Calculated properties

According to DD-RSH-CAM, an O vacancy in Nd(SO4)(OH) in P2_1/c, monoclinic (Wyckoff position 4e at (0.3, 0.67, 0.44)) (remark: further charges may be stable; 4f levels left out) has a transition level (2+/0) above E_v of 4.44 eV, a transition level (2+/0) below E_c of 5.16 eV, an acceptor level (0/-) above E_v of 7.98 eV and an acceptor level (0/-) below E_c of 1.63 eV.
At the r2SCAN+rVV10 with HSE06 band edges level, Hf replacing Bi in BiSbTe3 in P2/m, monoclinic (optimal growth conditions for forming the defect) (remark: further charges may be stable) shows a ΔE_f(q = +1) with the Fermi energy at the VBM of 0.24 eV and a ΔE_f(q = 0) with the Fermi energy at the VBM of 0.88 eV.